| formula | space group | case | functional | remark | result | measured |
|---|---|---|---|---|---|---|
| Cd4ZnHgS3Te3 | Cm, no. 8 | - | PET-OMAD-S (machine-learned potential) | - | heat of formation -0.41 eV atom⁻¹ | - |
| MgScSe2 | P-3m1 | Cl substituting for Se (next to 3 Mg and 3 Sc), 1 in 18 | HSE | - | substitution energy E_sub 1.28 eV | - |
| Cs3IrO4 | I4/mmm, no. 139 | - | HSE | - | calculated gap between the highest occupied and lowest unoccupied levels 1.614 eV; max. atomic spin moment m_s 0.811 μB | - |
| In5GaP6 | C2, no. 5 | - | HSE | - | minimum atomic pair distance r_min 2.390 Å | - |
| Cu2ZnSiO4 | C2/m, no. 12 | (0 1 0) surface, 5.6 Å thick | GGA-PBEsol | - | γ_surf 0.59 J/m^2 | - |
| Cu2CdSiS3Se | Cm, no. 8 | - | HISS | - | calculated band gap 2.63 eV | - |
| Zr2Co6B | Fm-3m | neutral Zr-on-Co antisite, 36-atom cell | HSE | - | near-Fermi-level density of states (DOS, window half-width ≈ 0.4 eV) 0.254 states/eV per atom; degree of spin polarisation around E_F 5.67 %; total spin magnetic moment of the cell 18.41 μB; max. atomic spin moment m_s 1.560 μB | - |
| tetragonal FeSi2 | - | Be_Fe defect, 1 out of 8 | r2SCAN+rVV10 | - | near-Fermi-level density of states (DOS, window half-width ≈ 0.4 eV) 0.366 states/eV per atom | - |
| TiCu3O4 | Cm, no. 8 | (0 1 0) surface, 4.4 Å thick | HISS | - | calculated band gap 0.00 eV | bulk TiCu3O4 (phase not stated): optical gap = 2.15 eV (powder, Tauc plot with exponent 1/2, UV-Vis DRS Tauc plot) |
| monoclinic LaNbO4 | - | In_Nb defect, 1 out of 4 | r²SCAN | - | substitution energy E_sub 8.99 eV | - |
| MgLa3AlS7 | P6_3, no. 173 | Se_S defect (site 3 of 3), 1 out of 14 | DD-r2SCANH | - | calculated maximum gap around the Fermi energy 3.876 eV; calculated gap between the highest occupied and lowest unoccupied levels 3.876 eV | - |
| stannite Cu2ZnGeS4 | - | Se_Zn defect, 1 out of 4 | optB88-vdW | - | calculated maximum gap around the Fermi energy 0.576 eV; calculated gap between the highest occupied and lowest unoccupied levels 0.576 eV | undoped Cu2ZnGeS4 (stannite, I-42m): band gap = 2.25 eV (300 K, direct) |
| Sr2AgGa | P4/mmm, no. 123 | - | GGA-PBEsol | - | heat of formation -0.27 eV atom⁻¹ | - |
| AgNi2GaF8 | Cmmm, no. 65 | neutral V_F defect (2-fold site), 24-atom cell, μ_i = μ_i(pure element) | HSE | doubtful: it includes the strain energy of another functional's geometry | E_f 4.38 eV | - |
| RhSbO4 | P21/c | (010) surface, 4.6 Å film | SevenNet-l3i5 (machine-learned potential) | - | γ_surf 1.04 J/m^2 | - |
| PtZnAg7 | Imm2, no. 44 | - | LDA | doubtful: it includes the strain energy of another functional's geometry | formation energy referenced to the I4/mmm phases of PtZn8 and PtAg8 -19.16 meV/atom | - |
| Fe8Al2Si | C2/m, no. 12 | (0 0 1) surface, 5.3 Å thick | GGA-PBEsol | - | near-Fermi-level density of states (DOS, window half-width ≈ 0.2 eV) 0.782 states/eV per atom; degree of spin polarisation around E_F -29.33 %; max. atomic spin moment m_s 2.792 μB | - |
| ScPd4Au3 | I4/mmm, no. 139 | (1 0 0) surface, 6.1 Å thick | HSE | doubtful: it includes the strain energy of another functional's geometry | γ_surf 1.35 J/m^2 | - |
| Pt2Cu | Pnma, no. 62 | (0 0 1) surface, 8.1 Å thick | HISS+SOC | - | calculated band gap 0.00 eV | - |
| Ta5Cu4Ge4 | I4/m | (101) surface, 6.9 Å film | GGA-PBEsol | - | near-Fermi-level density of states (DOS, window half-width ≈ 0.2 eV) 0.532 states/eV per atom | - |
| InBiTe | Pnma, no. 62 | (0 1 0) surface, 8.9 Å thick | GGA-PBEsol | - | γ_surf 0.54 J/m^2 | - |
| MgZnSc4Se8 | F-43m, no. 216 | - | PET-MAD-S 1.6 (machine-learned potential) | - | atomic volume 24.3 Å^3/atom | - |
| Mg3Y4Ru2 | P2/m, no. 10 | (1 1 0) surface, 3.4 Å thick | GGA-PBEsol | - | γ_surf 1.17 J/m^2 | - |
| CaMg14Zr | P4/mmm, no. 123 | neutral Ca_Mg defect (site 4 of 5), supercell of 32 atoms | r2SCAN+SOC | - | near-Fermi-level density of states (DOS, window half-width ≈ 0.4 eV) 0.559 states/eV per atom | - |